Computed values

Crystal  System  Method  Remark  Result
amorphous Al$_{2}$O$_{3}$ film surface with an areal OH density of 7.2/nm²  reaction O-H* + AlMe3 → O-AlMe2* + CH4 (AlMe3 = trimethylaluminium) at a full inhibitor layer of acetic acid (bound by AcOH + OH* → C2H3O2* + H2O; 5.4 per nm²), 1.11 nm² cell  ωB97M-V//r2SCAN+rVV10  not checked against measurements; from a constrained structure, not a true saddle; one patch of a glass that a learned potential made; the reference layer relaxed to a lower form; the slab has a lower form  transition-state energy (relative to the separated reactants) -0.10 eV; activation barrier (from the adsorbed state) 1.25 eV; shift of the transition-state energy by the inhibitor (inhibited less uninhibited surface, each at its best site) 1.23 eV
reaction Ti(CH3CH(CH3)O)3(NH2)* → Ti(CH3CH(CH3)O)3(NH)* + H* on N/Ti-terminated TiN(100)  -  rev-vdW-DF2  -  N-H distance in the transition state (breaking bond) 1.44 Å; magnitude of the transition state's imaginary frequency (rigid slab) 1371 cm-1; net Bader charge on the adsorbate in the transition state -0.73 e; zero-point correction to the forward barrier -0.17 eV
Al2O3 on In-terminated InAs(001)  O atom (bonded to 2 Al at 1.69 to 1.74 Å with an angle of 143°; 1.6 Å into the amorphous Al2O3 from the interface) in a stack  PBEsol ΔSCF on HSE06 geometries  atoms' shifts narrowly missed their lab check; one small model of the interface  core-level O 1s binding-energy shift (relative to the mean line inside the amorphous Al2O3) -1.44 eV; initial-state part of the O 1s shift (relative to the mean line inside the amorphous Al2O3) -1.07 eV; final-state (screening) part of the O 1s shift (relative to the mean line inside the amorphous Al2O3) -0.37 eV
amorphous InGaZnO$_{4}$ quenched at 270 K/ps  O atom (bonded to 1 In, 1 Ga and 2 Zn; 3.93 Å from the defect) at interstitial H (charge -1; as a hydroxyl; nearest metals Ga at 2.6 Å, Zn at 2.6 Å, Ga at 2.7 Å, Zn at 2.7 Å and In at 3.0 Å)  DFT (r2SCAN)  such values missed their lab check; a learned potential made the glass; it may ionize in a larger cell; metals trap two of the electrons, and in HSE06 such forms are almost never as stable as charge +1; includes a lasting rearrangement of the glass  quadrupole coupling C_Q of ¹⁷O 2.24 MHz; field-gradient asymmetry η 0.24
gas-phase reaction GaCl2(StBu) → GaCl2(SH) + Me2C=CH2  -  transition-state theory on ωB97M(2)//PBE0-D3(BJ)  not checked against measurements  log10 of the high-pressure rate constant in s⁻¹ (200 °C) -8.6; log10 of the high-pressure rate constant in s⁻¹ (300 °C) -4.6; log10 of the high-pressure rate constant in s⁻¹ (400 °C) -1.7
gas-phase reaction HfCp2Cl2 + Si(NH2)4 → Hf(NHSi(NH2)3)CpCl2 + CpH  second reactant: a molecular model of an amino group; surface modeled: silicon nitride  ωB97X-D3(BJ)  the new group bends back onto the metal, which a surface may not allow  reaction entropy at 298 K and 1 bar 6.5 J/(mol K); zero-point contribution to the reaction enthalpy -1.4 kJ/mol
α-quartz SiO$_{2}$  Ag at the Si position, charge 0, spin 1/2, about C2 symmetry, nucleus: Si with 4 O at 1.61 to 1.62 Å, 4.13 Å from the atom with the most spin, mean of 2 alike  DD-PBE0 on HSE06 geometries  HSE06, which gave the structure, may spread the hole too far; the isotropic part lacks core polarization  isotropic ²⁹Si hyperfine coupling a -1.72 MHz; axial ²⁹Si hyperfine coupling b (A∥ = a + 2b) -0.45 MHz
wz-Al$_{0.67}$Sc$_{0.33}$N:Ca,Hf with 2.08% Ca and 2.08% Hf as percentages of all cation sites  stress-free, one quasi-random Al30Sc16HfCaN48 cell, uniform polarization reversal through the layered hexagonal structure  r2SCAN+rVV10  -  mean travel of the anions relative to the cations 1.027 Å; effective charge of an anion over its travel -3.03 e